Crystal & Space group & Theory & Remark & Most negative phonon frequency [1/cm] & Upper limit of the phonon spectrum [1/cm] & Highest longitudinal-optic mode frequency at the Brillouin zone centre [1/cm] \\
\hline
IK$_{3}$O$_{5}$ & P4/nmm & DFT (r2SCAN) & has imaginary modes & -71 & 845 & 845 \\
CuF$_{6}$MgPd & P4$_{2}$nm & DFT (r2SCAN) & has imaginary modes & -43 & 551 & 551 \\